{"compound": "wurtzite InN", "space_group": "P63mc", "system": "Mo on In's site, charge +3", "method": "r²SCAN", "on-site force constant of Mo along the softest direction [eV/Å²]": 37.0, "on-site IFC of Mo (intermediate axis) [eV/Å²]": 37.9, "maximum principal value of the onsite force-constant tensor Φii of the molybdenum atom [eV/Å²]": 37.9}